Simulation summary

HSE06 run on F_O in a-InGaZnO4, O site originally coordinated by Ga (1.84 Å), Zn (1.96 Å) and In (2.19 Å), EF at the CBM, referenced to ½F2 and ½O2 (remark: a learned potential made the glass; not checked against measurements; one site in one model) finished: formation energy (charge +1) = -0.99 eV, formation energy (charge -1) = 1.56 eV
r2SCAN+rVV10//rev-vdW-DF2 run on Co(CO)3 on Si-terminated CoSi2(111) (remark: the same calculation in rev-vdW-DF2 missed its lab check; some starts fell apart, so it may be short-lived) finished: formation energy (against Co(s), CH4(g), H2O(g) and H2(g)) = 5.37 eV
rev-vdW-DF2 run on NiCl on Si-terminated NiSi2(111) (remark: this method missed its lab check) finished: formation energy (against Ni(s), HCl(g) and H2(g)) = -1.35 eV
rev-vdW-DF2 run on adsorbed BBr on Mo(110) (remark: this method missed its lab check) finished: formation energy (against BH3(g), HBr(g) and H2(g)) = -2.45 eV
HSE06 run on substitutional fluorine impurity (F_O) in amorphous In-Ga-Zn-O of composition In:Ga:Zn = 2:3:1, O position with first-shell In at 2.05, 2.08, 2.11 Å in the undefected host, EF at the CB minimum, (1/2)F2 and (1/2)O2 as energy references (remark: a learned potential made the glass; not checked against measurements; one site in one model; the ion has left its site, so it's more like an interstitial near a neutral vacancy) finished: formation energy (charge -1) = 0.45 eV
HSE06 run on substitutional nitrogen impurity (N_O) in amorphous In-Ga-Zn-O of composition In:Ga:Zn = 5:1:6, O position with first-shell In at 2.14, 2.20, 2.21 Å in the undefected host, EF at the CB minimum, (1/2)N2 and (1/2)O2 as energy references (remark: a learned potential made the glass; not checked against measurements, and a related check on crystals missed; a single hole may be bound too weakly; one site in one model) finished: formation energy (charge 0) = 4.89 eV
RPBE//rev-vdW-DF2 run on CHC/t-WSi2(112) (Si-terminated) (remark: the same calculation in rev-vdW-DF2 missed its lab check) finished: formation energy (against CH4(g) and H2(g)) = 3.08 eV
rev-vdW-DF2 run on Me-amd adsorbed on Rh(111), Me-amd: N,N'-dimethylacetamidinate (remark: this method missed its lab check) finished: formation energy (against CH4(g), NH3(g) and H2(g)) = 2.96 eV
HISS run on extra O atom at an interstitial site near the amorphous Al2O3/amorphous InGa3Zn2O8 interface, 6.4 Å into the amorphous InGa3Zn2O8 from interface 2, bonded to 1 O at charge +2, bonded to 1 Ga + 2 In + 1 Zn at charge -2, Fermi level at the VBM of amorphous InGa3Zn2O8, against O2 molecules (remark: one site in one model; the defect moves or rebonds away from this site; not checked against measurements) finished: formation energy (charge 0) = 0.77 eV, formation energy (charge -1) = 3.61 eV, formation energy (charge -2) = 5.17 eV
RPBE//rev-vdW-DF2 run on adsorbed cyclo-CH2CHCHCHCHCH on the (111) surface of nickel (remark: the same calculation in rev-vdW-DF2 missed its lab check) finished: formation energy (against CH4(g) and H2(g)) = 7.17 eV
optB88-vdW//rev-vdW-DF2 run on adsorbed CHCCHCHC on Co(0001) (remark: the same calculation in rev-vdW-DF2 missed its lab check) finished: formation energy (against CH4(g) and H2(g)) = 5.34 eV
optB88-vdW//rev-vdW-DF2 run on adsorbed cyclo-CCCHCH(O)CHCH on the (10-15) surface of ruthenium (remark: the same calculation in rev-vdW-DF2 missed its lab check) finished: formation energy (against H2O(g), CH4(g) and H2(g)) = 5.72 eV
optB88-vdW//rev-vdW-DF2 run on Ru(acac)(CO)2 adsorbed on Ru/Si-terminated CsCl-type RuSi(110), acac: acetylacetonate (remark: the same calculation in rev-vdW-DF2 missed its lab check) finished: formation energy (against Ru(s), CH4(g), H2O(g) and H2(g)) = 6.84 eV
RPBE//rev-vdW-DF2 run on adsorbed CH3CH2CHC on W(110) (remark: the same calculation in rev-vdW-DF2 missed its lab check) finished: formation energy (against CH4(g) and H2(g)) = 3.39 eV
r2SCAN+rVV10//rev-vdW-DF2 run on Co(PF2)(PF3)2 adsorbed on Al/Co-terminated CoAl(110) (remark: the same calculation in rev-vdW-DF2 missed its lab check; the program warned about an electronic state; the slab's lower magnetic state isn't used) finished: formation energy (against Co(s), HF(g), PH3(g) and H2(g)) = -8.14 eV
optB88-vdW//rev-vdW-DF2 run on O/Ir(111) (EtCp precoverage 1.2 nm⁻²), surface cell area 1.61 nm² (remark: the same calculation in rev-vdW-DF2 missed its lab check on clean surfaces) finished: formation energy (against H2O(g) and H2(g)) = 0.41 eV
HISS run on one F atom replacing one O atom in amorphous In-Ga oxide (In:Ga atomic ratio 1:5), O position with first-shell Ga at 1.84, 1.84, 1.92 Å in the undefected host, EF at the CB minimum, (1/2)F2 and (1/2)O2 as energy references (remark: a learned potential made the glass; not checked against measurements; one site in one model) finished: formation energy (charge +1) = 1.21 eV, formation energy (charge -1) = 1.04 eV
r2SCAN run on hydrogen interstitial (H_i) in a-In-Ga-Zn-O with In:Ga:Zn = 4:2:3, averaged over sites, Fermi level at EC, chemical potential from ½H2 (remark: a learned potential made the glass; not checked against measurements; some of its traps are shallow in r2SCAN, and may ionise in a larger cell) finished: formation energy (charge -1) = 0.94 eV
DD-PBE0 run on one Cl atom replacing one O atom in amorphous In-Ga oxide (In:Ga atomic ratio 1:2), for EF at the conduction band minimum and ½Cl2 and ½O2 reservoirs, at the oxygen site formerly bound to gallium at 1.84 and 1.88 Å and indium at 2.17 Å (remark: a learned potential made the glass; not checked against measurements; one site in one model) finished: formation energy (charge +1) = 2.69 eV
rev-vdW-DF2 run on CH3CH2CH2 adsorbed on RhSi(011) (MnP type, b < a < c setting) with Si termination (remark: this method missed its lab check) finished: formation energy (against CH4(g) and H2(g)) = 0.97 eV
r2SCAN run on substitutional fluorine impurity (F_O) in amorphous In-Ga-Zn-O of composition In:Ga:Zn = 2:2:1, for EF at the conduction band minimum and ½F2 and ½O2 reservoirs, at the oxygen site formerly bound to gallium at 1.87 and 1.90 Å and indium at 2.33 Å (remark: a learned potential made the glass; not checked against measurements; one site in one model) finished: formation energy (charge +1) = -1.05 eV
RPBE//rev-vdW-DF2 run on Ti(CH3CH(CH3)OH)(CH3CH(CH3)O)2(NH) adsorbed on N/Ti-terminated TiN(100) (remark: the same calculation in rev-vdW-DF2 missed its lab check) finished: formation energy (against Ti(s), CH4(g), H2O(g), NH3(g) and H2(g)) = 5.32 eV
HISS run on substitutional nitrogen impurity (N_O) in amorphous In-Ga-Zn-O of composition In:Ga:Zn = 1:4:1, for EF at the conduction band minimum and ½N2 and ½O2 reservoirs, at the oxygen site formerly bound to gallium at 1.81 and 1.91 Å and indium at 2.12 Å (remark: a learned potential made the glass; not checked against measurements, and a related check on crystals missed; one site in one model) finished: formation energy (charge +1) = 6.15 eV, formation energy (charge -1) = 3.13 eV
optB88-vdW//rev-vdW-DF2 run on CH3NCH/RhAl(110) with mixed Al/Rh termination (remark: the same calculation in rev-vdW-DF2 missed its lab check) finished: formation energy (against CH4(g), NH3(g) and H2(g)) = 1.91 eV